Simulation summary

| Compound | System | Theory | Remark | Result |
|---|---|---|---|---|
| elementary step Al(C2H5)3Cl* + NiCl* → Al(C2H5)2Cl* + Ni(C2H5)Cl* on Al-terminated Ni2Al3(10-11) | - | harmonic transition-state theory on optB88-vdW//rev-vdW-DF2 | the same calculation in rev-vdW-DF2 missed its lab check on barriers | log10 of the forward rate constant in s⁻¹ (200 °C, per site at unit coverages) 0.3; log10 of the forward rate constant in s⁻¹ (300 °C, per site at unit coverages) 2.3; log10 of the forward rate constant in s⁻¹ (400 °C, per site at unit coverages) 3.8; log10 of the backward rate constant in s⁻¹ (300 °C, per site at unit coverages) -1.5 |
| the reaction Ir(hfac)(CO)2* + H* → Ir(CO)2* + Hhfac* on Ir(100) | Hhfac: hexafluoroacetylacetone (enol), hfac: hexafluoroacetylacetonate | harmonic transition-state theory on rev-vdW-DF2 | this method missed its lab check on barriers; the saddle is only one stage's, and another may be higher; the barrier may be too low, as DFT didn't follow the whole path; DFT didn't follow the whole path | log10 of the forward rate constant in s⁻¹ (200 °C, per site at unit coverages) 2.4; log10 of the forward rate constant in s⁻¹ (300 °C, per site at unit coverages) 4.4; log10 of the forward rate constant in s⁻¹ (400 °C, per site at unit coverages) 5.7; log10 of the backward rate constant in s⁻¹ (300 °C, per site at unit coverages) 0.3 |
| splitting of surface-bound CCHCHCHCHC into 2 surface-bound CHCHC fragments on silicon-terminated Mo5Si3(110) | - | harmonic transition-state theory on optB88-vdW//rev-vdW-DF2 | the same calculation in rev-vdW-DF2 missed its lab check on barriers | log10 of the forward rate constant in s⁻¹ (200 °C) -3.1; log10 of the forward rate constant in s⁻¹ (300 °C) -0.3; log10 of the forward rate constant in s⁻¹ (400 °C) 1.7; log10 of the backward rate constant in s⁻¹ (300 °C, per site at unit coverages) 5.3 |
| reaction CO* → C* + O* on Al/Co-terminated CoAl(110) precovered with 6.6 O per nm² | 0.91 nm² cell | harmonic transition-state theory on r2SCAN+rVV10//rev-vdW-DF2 | the same calculation in rev-vdW-DF2 missed its lab check on clean surfaces' barriers; the energy of spin polarization is rev-vdW-DF2's; the program warned about an electronic state; the slab's lower magnetic state isn't used | log10 of the forward rate constant in s⁻¹ (200 °C) -5.1; log10 of the forward rate constant in s⁻¹ (300 °C) -2.1; log10 of the forward rate constant in s⁻¹ (400 °C) 0.0 |
| the reaction H2* → 2 H* on Ru(0001) precovered with 9.8 NH per nm² | 1.02 nm² cell | harmonic transition-state theory on r2SCAN+rVV10//rev-vdW-DF2 | the same calculation in rev-vdW-DF2 missed its lab check on clean surfaces' barriers; the layer rearranges into a higher form than its reference, and a lower one may exist; getting through the layer probably has a higher barrier | log10 of the forward rate constant in s⁻¹ (200 °C) 12.4; log10 of the forward rate constant in s⁻¹ (300 °C) 12.1; log10 of the forward rate constant in s⁻¹ (400 °C) 12.0; log10 of the backward rate constant in s⁻¹ (300 °C, per site at unit coverages) 9.9; log10 of the reaction probability per collision from the gas (300 °C, if the layer doesn't block it) -0.4 |
| CF2O* → CFO* + F* on Rh(100) | - | harmonic transition-state theory on optB88-vdW//rev-vdW-DF2 | the same calculation in rev-vdW-DF2 missed its lab check on barriers | log10 of the forward rate constant in s⁻¹ (200 °C) 12.1; log10 of the forward rate constant in s⁻¹ (300 °C) 12.3; log10 of the forward rate constant in s⁻¹ (400 °C) 12.4; log10 of the backward rate constant in s⁻¹ (300 °C, per site at unit coverages) 3.6; log10 of the reaction probability per collision from the gas (300 °C) 0.0 |
| CH2ICH* → CH2CH* + I* on W(110) | - | harmonic transition-state theory on RPBE//rev-vdW-DF2 | the saddle is mainly another motion than the bond's breaking | log10 of the forward rate constant in s⁻¹ (200 °C) 12.0; log10 of the forward rate constant in s⁻¹ (300 °C) 12.0; log10 of the forward rate constant in s⁻¹ (400 °C) 12.0; log10 of the backward rate constant in s⁻¹ (300 °C, per site at unit coverages) -8.6 |
| reaction HfCpCl3* → HfCl3* + (Cp)* on Hf/N-terminated HfN(100) | - | harmonic transition-state theory on optB88-vdW//rev-vdW-DF2 | the same calculation in rev-vdW-DF2 missed its lab check on barriers; DFT didn't follow the whole path | log10 of the forward rate constant in s⁻¹ (200 °C) 5.9; log10 of the forward rate constant in s⁻¹ (300 °C) 7.2; log10 of the forward rate constant in s⁻¹ (400 °C) 8.1; log10 of the backward rate constant in s⁻¹ (300 °C, per site at unit coverages) 8.9; log10 of the reaction probability per collision from the gas (300 °C) 0.0 |
| the reaction SiH2I2* → SiH2I* + I* on Ni-terminated δ-Ni2Si(100) (axes b < a < c) precovered with 2.9 PF3 per nm² | 1.05 nm² cell | harmonic transition-state theory on rev-vdW-DF2 | this method missed its lab check on clean surfaces' barriers; the layer rearranges into a higher form than its reference, and a lower one may exist; a pose with a barely broken bond is lower; an adsorbate has partly split; an adsorbed state may be short-lived; it may split as it lands | log10 of the forward rate constant in s⁻¹ (200 °C) 9.0; log10 of the forward rate constant in s⁻¹ (300 °C) 9.6; log10 of the forward rate constant in s⁻¹ (400 °C) 10.0 |
| the reaction Ru(C6H6)(chd)* → Ru(chd)* + C6H6* on Al-terminated RuAl(100) precovered with 16.1 H per nm² | 1.61 nm² cell, chd: 1,3-cyclohexadiene | harmonic transition-state theory on r2SCAN+rVV10//rev-vdW-DF2 | the same calculation in rev-vdW-DF2 missed its lab check on clean surfaces' barriers; DFT didn't follow the whole path; may be too fast, as any rise to the separated fragments isn't counted | log10 of the forward rate constant in s⁻¹ (200 °C) 0.2; log10 of the forward rate constant in s⁻¹ (300 °C) 2.5; log10 of the forward rate constant in s⁻¹ (400 °C) 4.1 |
| the reaction SiH3N(CH3)2* → SiH2N(CH3)2* + H* on Si-terminated TaSi2(10-12) precovered with 11.8 Si per nm² | 1.53 nm² cell | harmonic transition-state theory on optB88-vdW//rev-vdW-DF2 | the same calculation in rev-vdW-DF2 missed its lab check on clean surfaces' barriers; the saddle has no imaginary mode on a rigid slab; may be too fast, as any rise to the separated fragments isn't counted | log10 of the forward rate constant in s⁻¹ (200 °C) 4.7; log10 of the forward rate constant in s⁻¹ (300 °C) 5.9; log10 of the forward rate constant in s⁻¹ (400 °C) 6.8; log10 of the reaction probability per collision from the gas (300 °C) -2.9 |
| reaction MoCp2* → Mo(Cp)* + (Cp)* on Mo(111) | - | harmonic transition-state theory on rev-vdW-DF2 | this method missed its lab check on barriers; an adsorbate's ring lies on the surface, and has nearly left its metal | log10 of the forward rate constant in s⁻¹ (200 °C) 8.2; log10 of the forward rate constant in s⁻¹ (300 °C) 9.1; log10 of the forward rate constant in s⁻¹ (400 °C) 9.7 |
| dissociation of adsorbed AlH2(CH2CHCH2) into AlH(CH2CHCH2)* and H* on Al-terminated NiAl(100) | - | harmonic transition-state theory on rev-vdW-DF2 | this method missed its lab check on barriers | log10 of the forward rate constant in s⁻¹ (200 °C) 8.9; log10 of the forward rate constant in s⁻¹ (300 °C) 9.7; log10 of the forward rate constant in s⁻¹ (400 °C) 10.3; log10 of the backward rate constant in s⁻¹ (300 °C, per site at unit coverages) 9.1; log10 of the reaction probability per collision from the gas (300 °C) 0.0 |
| N2H4* + I* → NH2NH* + HI* on the Mo/N-terminated β-Mo2N(001) surface | - | harmonic transition-state theory on RPBE//rev-vdW-DF2 | - | log10 of the forward rate constant in s⁻¹ (200 °C, per site at unit coverages) -4.8; log10 of the forward rate constant in s⁻¹ (300 °C, per site at unit coverages) -1.6; log10 of the forward rate constant in s⁻¹ (400 °C, per site at unit coverages) 0.6; log10 of the backward rate constant in s⁻¹ (300 °C, per site at unit coverages) 11.4 |
| the reaction CH3* → CH2* + H* on Al/Rh-terminated RhAl(110) precovered with 7.9 CH3 per nm² | 1.01 nm² cell | harmonic transition-state theory on optB88-vdW//rev-vdW-DF2 | the same calculation in rev-vdW-DF2 missed its lab check on clean surfaces' barriers | log10 of the forward rate constant in s⁻¹ (200 °C) 4.6; log10 of the forward rate constant in s⁻¹ (300 °C) 6.0; log10 of the forward rate constant in s⁻¹ (400 °C) 7.1; log10 of the backward rate constant in s⁻¹ (300 °C, per site at unit coverages) 8.0 |
| Si3H8* dissociation to SiH3SiH2* and SiH3* on the Si-terminated NbSi2(10-12) surface at a precoverage of 9.1 Cl nm⁻² | 1.53 nm² cell | harmonic transition-state theory on rev-vdW-DF2 | this method missed its lab check on clean surfaces' barriers; the surface itself rearranges; an adsorbed state may be short-lived; it may split as it lands; the layer has a lower arrangement that the search missed; the layer rearranges into a higher form than its reference, and a lower one may exist; the search may have missed a lower arrangement of the layer; may include a further rebuilding of the surface; getting through the layer probably has a higher barrier; only an estimate, as no saddle converged | log10 of the forward rate constant in s⁻¹ (200 °C) -5.8; log10 of the forward rate constant in s⁻¹ (300 °C) -3.1; log10 of the forward rate constant in s⁻¹ (400 °C) -1.2 |
| reaction RuCl2(CO)3* → RuCl2(CO)2* + CO* on Ru/Si-terminated CsCl-type RuSi(110) precovered with 5.1 Cl per nm² | 0.97 nm² cell | harmonic transition-state theory on rev-vdW-DF2 | this method missed its lab check on clean surfaces' barriers; the surface itself rearranges; an adsorbed state may be short-lived; the saddle has no imaginary mode on a rigid slab; the layer rearranges into a higher form than its reference, and a lower one may exist; may be too fast, as any rise to the separated fragments isn't counted | log10 of the forward rate constant in s⁻¹ (200 °C) 5.8; log10 of the forward rate constant in s⁻¹ (300 °C) 6.9; log10 of the forward rate constant in s⁻¹ (400 °C) 7.7 |
| CH2NH2* → CH2* + NH2* on the Sc/Si-terminated ScSi(010) surface (lattice parameters c < a < b) | - | harmonic transition-state theory on rev-vdW-DF2 | this method missed its lab check on barriers | log10 of the forward rate constant in s⁻¹ (200 °C) 1.7; log10 of the forward rate constant in s⁻¹ (300 °C) 3.9; log10 of the forward rate constant in s⁻¹ (400 °C) 5.4; log10 of the backward rate constant in s⁻¹ (300 °C, per site at unit coverages) -2.5 |
| the reaction CH3N(CH2)CH2CH(CH3)O* → CH3NCH2CH(CH3)O* + CH2* on Al/Cu-terminated θ-CuAl2(101) | - | harmonic transition-state theory on RPBE//rev-vdW-DF2 | the surface itself rearranges | log10 of the forward rate constant in s⁻¹ (200 °C) 1.7; log10 of the forward rate constant in s⁻¹ (300 °C) 3.8; log10 of the forward rate constant in s⁻¹ (400 °C) 5.3 |
| formation of Co(CO)3* and CH2CHCH2* from Co(CH2CHCH2)(CO)3* on the Si-terminated (111) face of CoSi2 precoated with silicon at 16.1 at./nm² | 1.49 nm² cell | harmonic transition-state theory on optB88-vdW//rev-vdW-DF2 | the same calculation in rev-vdW-DF2 missed its lab check on clean surfaces' barriers; may be too fast, as any rise to the separated fragments isn't counted | log10 of the forward rate constant in s⁻¹ (200 °C) 1.5; log10 of the forward rate constant in s⁻¹ (300 °C) 3.6; log10 of the forward rate constant in s⁻¹ (400 °C) 5.1; log10 of the reaction probability per collision from the gas (300 °C) -5.9 |
| reaction Al(CH3CH(CH2)CH3)F2* → AlF2* + CH3CH(CH2)CH3* on Al-terminated D023-ZrAl3(110) | - | harmonic transition-state theory on RPBE//rev-vdW-DF2 | - | log10 of the forward rate constant in s⁻¹ (200 °C) 6.8; log10 of the forward rate constant in s⁻¹ (300 °C) 7.9; log10 of the forward rate constant in s⁻¹ (400 °C) 8.7; log10 of the backward rate constant in s⁻¹ (300 °C, per site at unit coverages) 10.2; log10 of the reaction probability per collision from the gas (300 °C) -0.1 |
| cyclo[CCCCCHCH]* -> CCCHCHCC* on Si/Ti-terminated Ti5Si3(0001) | - | harmonic transition-state theory on optB88-vdW//rev-vdW-DF2 | the same calculation in rev-vdW-DF2 missed its lab check on barriers; the program warned about an electronic state | log10 of the forward rate constant in s⁻¹ (200 °C) 3.7; log10 of the forward rate constant in s⁻¹ (300 °C) 5.5; log10 of the forward rate constant in s⁻¹ (400 °C) 6.8; log10 of the backward rate constant in s⁻¹ (300 °C) 0.2 |
| reaction Mo((CH3)3CN)2(N(CH3)2)2* → Mo((CH3)3CN)2(CH3NCH2)(N(CH3)2)* + H* on Si-terminated tetragonal MoSi2(112) precovered with 4.8 CH3 per nm² | 1.65 nm² cell | harmonic transition-state theory on RPBE//rev-vdW-DF2 | the barrier may be too high, as the path starts above the reactants' lowest state; the surface itself rearranges; the layer rearranges into a higher form than its reference, and a lower one may exist; may be too fast, as any rise to the separated fragments isn't counted; the reactant is unbound in this method, so this means little | log10 of the forward rate constant in s⁻¹ (200 °C) -17.5; log10 of the forward rate constant in s⁻¹ (300 °C) -12.4; log10 of the forward rate constant in s⁻¹ (400 °C) -8.8 |
| reaction Hf(CH3)(Cp)* → Hf(Cp)* + CH3* on Si-terminated HfSi(210) (axes b < c < a) | - | harmonic transition-state theory on r2SCAN+rVV10//rev-vdW-DF2 | the same calculation in rev-vdW-DF2 missed its lab check on barriers | log10 of the forward rate constant in s⁻¹ (200 °C) -3.8; log10 of the forward rate constant in s⁻¹ (300 °C) -0.9; log10 of the forward rate constant in s⁻¹ (400 °C) 1.2; log10 of the backward rate constant in s⁻¹ (300 °C, per site at unit coverages) 9.2 |